Simulation summary

DFT (PBEsol) predicts that cubic hafnium nickel germanide (Hf4Ni7Ge6) (Im-3m) (under an applied pressure of 2.5 GPa) has an atomic volume of 13.8 Å³/atom.
DFT (PBEsol) predicts that orthorhombic NdIr2Cd intermetallic (Pmma) (keeping the NdCo2Cd lattice) (remark: 4f levels left out) has a calculated electronic band gap of 0.00 eV.
DFT (LDA) predicts that monoclinic bismuth tantalum sulfide (BiTaS4) (C2/m) has an electronic density of states near the Fermi level (within about 0.2 eV) of 0.129 states/eV per atom.
OFR2 gives hexagonal VZnGa intermetallic (P63/mmc) an atomic volume of 13.9 Å³/atom.